According to ωB97M-V/SMD//B3LYP-D4 with no outer waters, [Ge(C2H3O2)2(OH)4]2- in aqueous media (octahedral, singlet, ligand bound by 2 carboxyl O; ligand, in any protonation state: acetate) has a Ge–O(carboxyl) Wiberg bond index of 0.36, a WBI_min(Ge–OH) of 0.60 and a WBI_max(Ge–OH) of 0.65.